Computed values

transition-state theory with Eckart tunneling on PBE0-D3(BJ)//ωB97X-D3(BJ) (ωB97X-V for some structures) run on gas-phase ligand exchange Mo((CH3)3CN)2(N(CH3)2)2 + AlH3 → MoH((CH3)3CN)2(N(CH3)2) + AlH2(N(CH3)2) (remark: not checked against measurements; in ωB97M-V at 300 °C it's limited by collisions, so only an upper bound; overstated, as the saddle lies below the reactants; the pair may be trapped as a complex) finished: log₁₀[k∞(100 °C)/(cm³ molec⁻¹ s⁻¹)] = -9.4, log₁₀[k∞(200 °C)/(cm³ molec⁻¹ s⁻¹)] = -9.3, log₁₀[k∞(300 °C)/(cm³ molec⁻¹ s⁻¹)] = -9.3, log₁₀[k∞(400 °C)/(cm³ molec⁻¹ s⁻¹)] = -9.3